When B2 TiOs is calculated with r2SCAN, the formation energy is -0.81 eV atom⁻¹.